DFT results

compound; symmetry; case; functional; ΔHf [eV/atom]
rhombohedral germanium monoarsenide; R3m; -; rev-vdW-DF2; 0.0
triclinic Ta3Sn3Al4S20; P1; -; r²SCAN; -0.8
orthorhombic GaIn5Pt3Rb; Pmmn; -; r²SCAN; -0.5
NASICON-type silver titanium phosphate; -; -; HSE06; -2.5
orthorhombic Al11Ir7Os3; Cmmm; -; r²SCAN; -0.9
cubic Al3Sr2O6; I-43m; -; r²SCAN; -3.2
triclinic Ru7AlInPr16Na7O48; P-1; -; r²SCAN; -2.6
orthorhombic Al18Ir4Ba2H; Amm2; no spin; r²SCAN; -0.6
tetragonal lanthanum strontium aluminate; I4mm; -; r²SCAN; -3.4
triclinic Fe5O6; P1; -; r2SCAN+U+rVV10; -1.5
CaNiAl2; Cmcm; -; r²SCAN; -0.5
orthorhombic CdAg2GeS4; Pna2_1; -; r2SCAN+rVV10; -0.4